Calculations on Cd3Hg2S4Te (space group #44) (at 1 GPa) with DFT-LDA yield a calculated band gap of 0.00 eV.

With HSE, we obtain for MnFeCo2Ni6 (space group #6) (remark: doubtful: the cell isn't fully relaxed) a calculated band gap of 0.00 eV.

With rVV10, we obtain for SnAs4Se7 (space group #164) (lattice parameters set to SnSb4Se7 values) a calculated band gap of 0.00 eV.

With DD-r²SCANH, we obtain for gamma-yttrium pyrosilicate a calculated band gap of 8.46 eV.